Calculated properties

Formula	System	Method	Result
intermediate in the aqueous cleavage of the Si-Si bond of Si(SiH3)(OH)2-SiH3 (a cluster model of silicon) by HF	3 further explicit waters, etchant at 1 mol/L, associative path; at this point: adduct	B3LYP-D4/C-PCM	interatomic distance r(Si-Si) for the bond to the departing group 2.356 Å; new Si–F bond length 1.793 Å; angle between the newly formed bond and the leaving-group bond 86 deg
first intermediate in the aqueous cleavage of the Si-Si bond of SiH(GeH3)(SiH3)-SiH3 (a cluster model of SiGe) by OH⁻	3 further explicit waters, etchant at 1 mol/L, associative path; at this point: adduct	B3LYP-D4/C-PCM	interatomic distance r(Si-Si) for the bond to the departing group 2.333 Å; new Si–O bond length 1.776 Å; angle between the newly formed bond and the leaving-group bond 104 deg
the first transition state in the aqueous cleavage of the Si-Si bond of SiH2(OH)-SiH2CH3 (a cluster model of carbon-doped silicon) by HF	3 further explicit waters, etchant at 1 mol/L, associative path; at this point: Si-F forms and 2 H transfers	B3LYP-D4/C-PCM	interatomic distance r(Si-Si) for the bond to the departing group 2.355 Å; modulus of the imaginary frequency ω$_i$ 555 1/cm; length of the partially formed Si-F bond 1.991 Å; angle of the bond being formed to the leaving-group bond 83 deg
first transition state in the aqueous cleavage of the Si-Si bond of SiH(GeH3)2-SiH3 (a cluster model of SiGe) by HF2⁻	3 further explicit waters, etchant at 1 mol/L, associative path; at this point: Si-F forms and 2 H transfers	B3LYP-D4/C-PCM	interatomic distance r(Si-Si) for the bond to the departing group 2.337 Å; modulus of the imaginary frequency ω$_i$ 160 1/cm; length of the partially formed Si-F bond 2.175 Å; angle of the bond being formed to the leaving-group bond 86 deg
first transition state in the aqueous cleavage of the Si-Si bond of Si(OH)3-SiH3 (a cluster model of silicon) by water	1 further explicit water, in pure water, associative path; at this point: Si-O forms	B3LYP-D4/C-PCM	interatomic distance r(Si-Si) for the bond to the departing group 2.397 Å; modulus of the imaginary frequency ω$_i$ 98 1/cm; length of the partially formed Si-O bond 2.194 Å; angle of the bond being formed to the leaving-group bond 178 deg
the intermediate in the aqueous cleavage of the Si-Si bond of Si(SiH3)(OH)2-SiH3 (a cluster model of silicon) by two HF	3 further explicit waters, etchant at 1 mol/L, its parts already together, associative path; at this point: adduct	B3LYP-D4/C-PCM	interatomic distance r(Si-Si) for the bond to the departing group 2.356 Å; new Si–F bond length 1.809 Å; angle between the newly formed bond and the leaving-group bond 86 deg
intermediate in the aqueous oxidation of the Si-Si bond of Si(SiH3)(PH2)(OH)-SiH3 (a cluster model of silicon with phosphorus) by H2O2	3 further explicit waters, etchant at 1 mol/L, multistep oxidation; at this point: adduct	B3LYP-D4/C-PCM	interatomic distance r(Si-Si) for the bond to the departing group 2.434 Å
aqueous Si(OH)2-Si on an edge of a ten-atom cage cut from silicon and capped with H, as on a (100) face	before any attack on the bond shown by the dash	B3LYP-D4/C-PCM	interatomic distance r(Si-Si) for the bond to the departing group 2.355 Å